[PBE+D3(BJ)] monoclinic Sn₅ZnO₆ in Pm: hole effective mass (harmonic mean over directions) = 0.873 mₑ, GH = 21.97 GPa, polycrystalline Young's modulus (Hill) = 54.86 GPa, Voigt-Reuss-Hill Poisson ratio ν_VRH = 0.248
[LDA] orthorhombic germanium monosulfide, nanosheet, 3 layers (remark: doubtful): hole effective mass (harmonic mean over directions) = 1.885 mₑ
[WC] monoclinic ordered GeS₀.₅Se₀.₅ in P2₁/m, nanosheet, 2 layers (remark: doubtful): hole effective mass (harmonic mean over directions) = 0.314 mₑ
[LDA] monoclinic CdSnIBr₃ in Cm: hole effective mass (harmonic mean over directions) = 1.107 mₑ
[GLLB-SC] Cd6Te5Se in Cm: hole effective mass (harmonic mean over directions) = 0.247 mₑ
[PBE] Mg4ZnO5 in C2/m: hole effective mass (harmonic mean over directions) = 1.239 mₑ
[vdW-DF-cx] orthorhombic molybdenum trioxide: hole effective mass (harmonic mean over directions) = 1.637 mₑ
[AM05] Zn3CdO4 in P-43m: hole effective mass (harmonic mean over directions) = 0.288 mₑ, GH = 32.51 GPa, polycrystalline Young's modulus (Hill) = 91.31 GPa, frequency of the highest optical mode at Γ in the computed cell = 531.0 cm⁻¹, energy of mixing ΔE_mix (reference states: ZnO and CdO, both in space group F4̄3m) = 23.28 meV/atom
[rVV10] monoclinic thorium tritelluride in P2₁/m, nanosheet, 1 layer: hole effective mass (harmonic mean over directions) = 0.515 mₑ
[r2SCAN] PbMg2S3O12 in P63/m: hole effective mass (harmonic mean over directions) = 2.539 mₑ
[PBE+D3] orthorhombic SiC₂O₆ in C222 (remark: doubtful): hole effective mass (harmonic mean over directions) = 2.419 mₑ
[PBE+D3(BJ)] rhombohedral MnBi₂Te₄ in R3̄m, nanosheet, 1 layer: hole effective mass (harmonic mean over directions) = 0.407 mₑ, largest local spin magnetic moment μ_spin = 4.171 μ_B
[PBEsol+D3] triclinic GaAl₂PSbAs in P1: hole effective mass (harmonic mean over directions) = 0.213 mₑ
[RPBE] orthorhombic Y₃AlO₆ in Cmc2₁ (remark: doubtful): hole effective mass (harmonic mean over directions) = 1.742 mₑ
[PBE] rhombohedral ordered Sr₀.₅Ca₀.₅Cl₂ in R3̄m: hole effective mass (harmonic mean over directions) = 1.087 mₑ
[AM05] trigonal Ba₂SrSn₃O₉ in P3̄m1 (remark: doubtful): hole effective mass (harmonic mean over directions) = 0.974 mₑ